With r²SCAN+rVV10, we obtain for C2/c Bi2Se3O10(11-1) on F-43m AlSb(110) a W_sep of 0.668 J/m2, a closest atomic contact across the interface of 1.80 angstrom and an interfacial dipole of 0.414 eV.